First-principles data

* Si2GeO6 (C222), +1.6% isotropic strain within the (001) plane: GGA-PBEsol mean electron effective mass 0.54 m_e
* K2TiAs2 (Ibam): rev-vdW-DF2 mean electron effective mass 1.76 m_e